Crystal & Space group & System & Functional & Remark & Result \\
\hline
LiScAs$_2$O$_7$ & C2 & N$_\text{O}$ center (site 1 of 4), substituted fraction x = 1/21 & r2SCAN & - & total spin moment per cell 1 μ_B; largest atomic spin magnetic moment 0.660 μ_B \\
CdZn$_2$SSe$_2$ & I-4m2 & neutral Zn$_\text{Cd}$ center, periodic cell with 30 atoms & r2SCAN & - & mean outward NN displacement Δr around the defect -0.151 angstrom; maximum host-atom displacement 0.151 angstrom \\
(10-10)-oriented Ti$_3$N surface & R-3c & 7.3 Å thick film & HSE06 & - & WF 3.15 eV \\
MgRh5Zn4 & P4/mmm & (110) surface, 6.4 Å film & r2SCAN & - & electronic density of states near the Fermi level (within about 0.2 eV) 0.824 states/eV per atom \\
Pd$_7$AlGe$_2$ & I4/mmm & neutral Al$_\text{Ge}$ center, periodic cell with 30 atoms & r2SCAN+D3(BJ) & - & electronic density of states near the Fermi level (within about 0.4 eV) 0.268 states/eV per atom \\
Zr$_3$N & R-3c & - & r2SCAN & - & a-axis lattice constant 5.671 angstrom; lattice constant c 15.73 angstrom; theoretical density 6.544 g/cm^3; mean NN distance 2.266 angstrom; minimum nearest-neighbour distance 2.266 angstrom \\
(1 0 0)-oriented ZrCuGa surface & Pnma & 12.9 Å thick film & r2SCAN & - & surface energy per unit area 2.11 J/m2 \\
(0 0 1)-oriented Ca$_6$Pt$_5$Au surface & Immm & 7.3 Å thick film & HISS & doubtful: it includes the strain energy of another functional's geometry & surface energy per unit area 0.83 J/m2 \\
(1 0 0)-oriented Fe$_2$Al surface & I4/mmm & 4.3 Å thick film & r2SCAN+rVV10 & - & calculated E$_g$ 0.00 eV \\
CaPdAu & C2/m & neutral Pd vacancy, 36-atom cell, from the pure elements & PET-MAD-S 1.6 (machine-learned potential) & - & ΔE$_f$ 1.74 eV \\
(10-10)-oriented Sc$_3$MnAl$_3$Si$_2$ surface & P-62m & 22.8 Å thick film & r2SCAN & not the ground state & electronic density of states near the Fermi level (within about 0.2 eV) 0.422 states/eV per atom; spin polarisation near the Fermi level -40.65 %; largest atomic spin magnetic moment 2.982 μ_B \\
CsCl-type CoSi & Pm-3m & Nb$_\text{Co}$ center, doped with 25% niobium & WC & doubtful & total spin moment per cell 0.000 μ_B; largest atomic spin magnetic moment 0.000 μ_B \\
AuAl8 & I4/mmm & (001) surface, 6.0 Å film & HSE06 & doubtful & electronic density of states near the Fermi level (within about 0.2 eV) 0.229 states/eV per atom \\
(0 1 0)-oriented MgHgZnTe$_3$ surface & Cm & 6.7 Å thick film & BEEF-vdW & - & VBM depth below vacuum 5.50 eV \\
CoAu$_5$ & - & (101)-oriented film, approximately 11 Å thick, {331} in cubic notation & HSE12 & - & calculated E$_g$ 0.00 eV \\
YScAl2N4 & R3m & (11-20) surface, 4.7 Å film & HSE06 & - & VBM depth below vacuum 4.23 eV \\
In$_2$GaAl$_2$Sb$_5$ & I-4m2 & - & MS0 & - & effective mass of electrons 0.05 m0 \\
(1 0 0)-oriented Ca$_2$Pd$_2$Cu surface & Immm & 4.2 Å thick film & HSE06 & - & WF 3.20 eV \\
AuGaTe2 & P1 & Bi substituting for Te (site 1 of 4), 1 in 12 & r2SCAN+D3(BJ) & - & a-axis lattice constant 4.359 angstrom; cell length b 7.352 angstrom; lattice constant c 8.116 angstrom; avg. dopant–NN distance (4 neighbors) 2.805 angstrom; volume change per atom -1.582 % \\
(0 1 0)-oriented BaScAuSe$_3$ surface & P2$_1$/m & 8.1 Å thick film & r2SCAN & - & electron affinity χ 3.03 eV \\
Bi$_2$AsS & R-3m & - & LDA & - & lowest optical phonon frequency at Γ (imaginary shown as negative) 51.65 1/cm \\
Zr$_2$Pt$_3$Se$_{10}$ & C2/m & - & r2SCAN+D3(BJ) & - & a-axis lattice constant 13.81 angstrom; cell length b 3.738 angstrom; lattice constant c 13.56 angstrom; theoretical density 7.408 g/cm^3; mean NN distance 2.559 angstrom; cell angle beta (conventional cell) 94.01 degrees \\
In$_3$Ga$_2$PAs$_4$ & Cm & - & HSE06 & - & calculated lowest direct bandgap 0.793 eV \\
Ga$_2$AlBAs$_4$ & R3m & neutral V$_\text{Al}$ center, periodic cell with 72 atoms & r2SCAN & - & calculated energy separation between the highest filled and lowest empty states 0.000 eV \\